Calculated properties

With r2SCAN, we obtain for Si on Ga's site with added H near the interface of Si3N4 on the polar faces of GaN (d = 3.3 Å into GaN, interface 1: Ga-polar GaN(0001)/Si3N4) (remark: one site in one model; the passivant doesn't stay bonded at the defect; its depth differs with its charge; the same calculation in HSE06 missed its lab check) an Et − Ev (+2/+1), GaN of 1.87 eV and an Et − Ev (+1/0), GaN of 2.22 eV.

Calculations on an O vacancy with added H near the interface of SiO2 on the polar faces of GaN (1.4 Å into the amorphous SiO2 from interface 2, the N face, (000-1), of GaN against SiO2) with HISS (remark: one site in one model; one charge is only metastable; the passivant doesn't stay bonded at the defect; its depth differs with its charge; the same calculation in HSE06 missed its lab check) yield an Et − Ev (+1/-1), GaN of 4.10 eV.